We ran DFT-r2SCAN on a (100) slab of ordered Cs0.5Na0.5Pd2Si2 (Amm2) and found that its workfunction is 1.3 eV.
When a crystal of BAs grown at anion share 0.2 and a temperature of 900 °C, with beryllium doping of 10^18.78 per cm³ is calculated with VASP (PBEsol) (remark: in holes, at the solubility limit), the log₁₀ of the upper limit on doping in cm⁻³ is 19.87.